DFT results

Al$_{2}$Co (space group I4/mmm, tetragonal) / DFT (r2SCAN) (remark: doubtful: a missing or small moment may come from starting with too little spin, or none) / density ρ 4.986 g/cm^3 / mean NN distance 2.480 angstrom / a 3.009 angstrom / c-axis length 8.308 angstrom / mean Co-site bond distance (CN = 14) 2.688 angstrom
VLa$_{3}$Sb$_{5}$ (space group P6$_{3}$/mcm, hexagonal) / DFT (PBEsol) / density ρ 7.542 g/cm^3 / mean NN distance 2.977 angstrom / a 9.341 angstrom / c-axis length 6.273 angstrom / mean V-site bond distance (CN = 8) 2.865 angstrom
CaRhAs (space group P213) / DFT (r2SCAN) / density ρ 5.608 g/cm^3 / mean NN distance 2.592 angstrom / a 6.367 angstrom / mean Ca-site bond distance (CN = 8) 3.195 angstrom
Pb$_{4}$ZnSSe$_{4}$ (space group I4/m, tetragonal) / DFT (r2SCAN) / density ρ 7.649 g/cm^3 / mean NN distance 2.752 angstrom / a 9.386 angstrom / c-axis length 6.123 angstrom / mean Zn-site bond distance (CN = 6) 2.779 angstrom
PbTiScN (space group P$\bar{3}$m1, trigonal), ordered P$\bar{3}$m1 structure with 17% unlike-atom pairs / DFT (r2SCAN) / density ρ 8.024 g/cm^3 / mean NN distance 2.385 angstrom / a 3.263 angstrom / c-axis length 28.19 angstrom
MgPb$_{5}$Se$_{3}$S$_{3}$ (space group P4/mmm, tetragonal) / DFT (PBEsol) / density ρ 7.410 g/cm^3 / mean NN distance 2.846 angstrom / a 4.193 angstrom / c-axis length 17.76 angstrom / mean Mg-site bond distance (CN = 6) 2.852 angstrom
Al$_{2}$B$_{5}$N$_{4}$Sb$_{3}$ (space group R3m, rhombohedral) / r2SCAN+rVV10 / density ρ 5.032 g/cm^3 / mean NN distance 1.834 angstrom / a 3.027 angstrom / c-axis length 66.05 angstrom / first-shell ⟨d⟩ at the Sb site 2.251 angstrom
Mn$_{3}$KO$_{6}$ (space group C2/m, monoclinic) / DFT (r2SCAN) / density ρ 3.710 g/cm^3 / mean NN distance 1.999 angstrom / a 4.919 angstrom / unit cell dimension b 8.510 angstrom / c-axis length 6.617 angstrom / β (conventional cell) 104.2 °
ZnCd2HgS4 (space group I-42m) / hybrid DFT (HSE06) / density ρ 5.330 g/cm^3 / mean NN distance 2.432 angstrom / a 5.781 angstrom / c-axis length 11.54 angstrom / mean Zn-site bond distance (CN = 4) 2.360 angstrom
SrYLuF8 (space group C2/c) / hybrid DFT (HSE06) / density ρ 5.757 g/cm^3 / mean NN distance 2.269 angstrom / a 9.778 angstrom / unit cell dimension b 10.23 angstrom / c-axis length 6.883 angstrom / β (conventional cell) 122.4 °
Ti6CrAl5 (space group P2/m) / DFT (r2SCAN) / density ρ 4.183 g/cm^3 / mean NN distance 2.723 angstrom / a 4.777 angstrom / unit cell dimension b 5.747 angstrom / c-axis length 6.868 angstrom / β (conventional cell) 93.32 °
Mg4SSe2Te (space group C2) / hybrid DFT (HSE06) / density ρ 3.197 g/cm^3 / mean NN distance 2.542 angstrom / a 6.009 angstrom / unit cell dimension b 17.94 angstrom / c-axis length 11.99 angstrom / β (conventional cell) 90.01 °